First-principles data

Al2TeSe4 (space group I4/m)
functional: DFT-r2SCAN
frequency of the lowest Γ-point optical mode (negative values denote imaginary frequencies): 91.33 cm-1
Tr(κL)/3 at 300 K: 4.633 W/m·K
basal-plane (⊥ c) lattice thermal conductivity at T = 300 K: 3.846 W/m·K
c-axis phonon thermal conductivity κph at T = 300 K: 6.208 W/m·K
orientation-averaged phonon thermal conductivity at 300 K for isotopically pure material: 4.741 W/m·K

dibarium germanate (Ba2GeO4) (space group I4/mmm), +2% uniaxial strain along [001], other dimensions held
functional: MACE-MPA-0 (machine-learned potential)
frequency of the lowest Γ-point optical mode (negative values denote imaginary frequencies): 91.42 cm-1

Ca2AgAs (space group Fm-3m)
functional: DFT-PBEsol
frequency of the lowest Γ-point optical mode (negative values denote imaginary frequencies): 75.27 cm-1

β-hafnium molybdate, +3% uniaxial strain along [100], other dimensions held
functional: DFT-PBEsol
frequency of the lowest Γ-point optical mode (negative values denote imaginary frequencies): 66.38 cm-1

Al4GaPSb4 (space group R3m), +3% biaxial strain in the (0001) plane
functional: MACE-MPA-0 (machine-learned potential)
frequency of the lowest Γ-point optical mode (negative values denote imaginary frequencies): 37.01 cm-1

β-lead(IV) oxide (space group P42/mnm), +1.5% uniaxial strain along [100]
functional: MACE-MPA-0 (machine-learned potential)
frequency of the lowest Γ-point optical mode (negative values denote imaginary frequencies): 71.58 cm-1

RuCa2 (space group Fm-3m)
functional: DFT (LDA)
frequency of the lowest Γ-point optical mode (negative values denote imaginary frequencies): 139.7 cm-1

chalcopyrite ZnSnN2 (space group I-42d), at 2.5 GPa
functional: DFT-PBEsol
frequency of the lowest Γ-point optical mode (negative values denote imaginary frequencies): 135.9 cm-1

InAl4P3As2 (space group Imm2)
functional: DFT-HSE06
frequency of the lowest Γ-point optical mode (negative values denote imaginary frequencies): 70.70 cm-1

PbKCsF6 (space group P3m1), -3% biaxial strain in the (0001) plane
functional: DFT-PBEsol
frequency of the lowest Γ-point optical mode (negative values denote imaginary frequencies): -34.21 cm-1
ε∞ (isotropic average): 2.435
direction-averaged n(0): 1.560
optical birefringence (extraordinary minus ordinary): -0.021

MgBe3SeTe3 (space group R3m), -2.4% uniaxial strain along [0001], other dimensions held
functional: DFT-PBEsol
frequency of the lowest Γ-point optical mode (negative values denote imaginary frequencies): 31.70 cm-1

CdFrCl3 (space group Pm-3m)
functional: SG4
frequency of the lowest Γ-point optical mode (negative values denote imaginary frequencies): 45.01 cm-1
ε∞ (isotropic average): 3.640
direction-averaged n(0): 1.908
optical birefringence (extraordinary minus ordinary): 0.000

GaInAu2Se4 (space group I-42m)
functional: DFT-r2SCAN
frequency of the lowest Γ-point optical mode (negative values denote imaginary frequencies): -32.74 cm-1

RbCsHCl (space group R3m), +1.6% biaxial strain in the (0001) plane, other dimensions held
functional: DFT-PBEsol
frequency of the lowest Γ-point optical mode (negative values denote imaginary frequencies): 47.74 cm-1

NaGeO6I (space group P312), -1% biaxial strain in the (0001) plane
functional: PET-OMat-S (machine-learned potential)
frequency of the lowest Γ-point optical mode (negative values denote imaginary frequencies): 140.4 cm-1

BaMoBiO6 (space group P312), on the lattice of BaMoSbO6
functional: DFT-PBEsol
frequency of the lowest Γ-point optical mode (negative values denote imaginary frequencies): 16.55 cm-1

AlKTe2 (space group I-42d)
functional: DFT-r2SCAN
frequency of the lowest Γ-point optical mode (negative values denote imaginary frequencies): 36.55 cm-1
ε∞ (isotropic average): 5.122
direction-averaged n(0): 2.263
optical birefringence (extraordinary minus ordinary): -0.083

Na2AgCl3 (space group Immm), +2% biaxial strain in the (001) plane
functional: PET-OMat-S+D3(BJ) (machine-learned potential)
frequency of the lowest Γ-point optical mode (negative values denote imaginary frequencies): 49.38 cm-1

InB4NAs4 (space group R3m), +2.4% biaxial strain in the (10-10) plane
functional: GFN1-xTB (tight binding)
frequency of the lowest Γ-point optical mode (negative values denote imaginary frequencies): 54.50 cm-1

AgNb2 (space group I4/mcm)
functional: DFT-PBEsol
frequency of the lowest Γ-point optical mode (negative values denote imaginary frequencies): 41.99 cm-1

BiNa2Cs (space group Pmmn), at 1.5 GPa
functional: PET-OMAD-S (machine-learned potential)
remark: doubtful: the result may have an error that comes from the set-up or the analysis
frequency of the lowest Γ-point optical mode (negative values denote imaginary frequencies): 62.11 cm-1

CdTl4P4S (space group R3m)
functional: BEEF-vdW
frequency of the lowest Γ-point optical mode (negative values denote imaginary frequencies): 23.46 cm-1

GaScLi2S4 (space group I-4)
functional: AM05
frequency of the lowest Γ-point optical mode (negative values denote imaginary frequencies): 105.0 cm-1

Zn3Cu2Pt (space group P4/mmm), on the lattice of PtAu2Zn3
functional: DFT-r2SCAN
frequency of the lowest Γ-point optical mode (negative values denote imaginary frequencies): 46.95 cm-1

BiAg3Se4 (space group I-42m)
functional: DFT-HSE06
frequency of the lowest Γ-point optical mode (negative values denote imaginary frequencies): 19.65 cm-1

AgPdTi2 (space group Fm-3m)
functional: DFT-HSE06
frequency of the lowest Γ-point optical mode (negative values denote imaginary frequencies): 85.83 cm-1

WMoNaCs3O8 (space group P3m1)
functional: DFT-r2SCAN
frequency of the lowest Γ-point optical mode (negative values denote imaginary frequencies): 34.05 cm-1
ε∞ (isotropic average): 2.723
direction-averaged n(0): 1.650
optical birefringence (extraordinary minus ordinary): 0.032

CaF2-type nickel disilicide, +1.5% biaxial strain in the (110) plane
functional: GFN1-xTB (tight binding)
frequency of the lowest Γ-point optical mode (negative values denote imaginary frequencies): 163.8 cm-1

GaIn3 (space group Pm-3m), on the lattice of Mg3Ga
functional: optPBE-vdW
frequency of the lowest Γ-point optical mode (negative values denote imaginary frequencies): 70.81 cm-1

ZnNa2SiS2Se2 (space group Fmm2)
functional: DFT-PBEsol
frequency of the lowest Γ-point optical mode (negative values denote imaginary frequencies): 60.57 cm-1
ε∞ (isotropic average): 4.806
direction-averaged n(0): 2.192

Ir2RuNb (space group P4/mmm)
functional: DFT-HSE06
frequency of the lowest Γ-point optical mode (negative values denote imaginary frequencies): 119.9 cm-1

Zn2Au2La (space group I4/mmm)
functional: HISS+SOC
frequency of the lowest Γ-point optical mode (negative values denote imaginary frequencies): 61.09 cm-1